First-principles data

formula  case  functional  remark  reaction threshold energy from thermochemistry at 0 K [eV]
gas-phase dissociative ionization e⁻ + NsBu2 → CH3CH2CH(CH3)N⁺ (rearranged) + CH3CHCH2CH3 + 2 e⁻  parent molecule: di-sec-butylaminyl radical  CCSD(T)//ωB97X-D3(BJ)  not checked against measurements  9.48
gas-phase dissociative ionization e⁻ + AsH2(OEt) → AsH(OEt) + H⁺ + 2 e⁻  -  PBE0-D3(BJ)//ωB97X-D3(BJ)  not checked against measurements  16.51
dissociative electron ionisation of an isolated YOBr molecule giving neutral YO, Br⁺ and 2 outgoing electrons  -  ωB97M-V//ωB97X-D3(BJ)  not checked against measurements  15.83
the gas-phase dissociative ionization e⁻ + TiHF2 → TiHF⁺ + F + 2 e⁻  -  r2SCAN-D4//ωB97X-D3(BJ)  not checked against measurements  14.11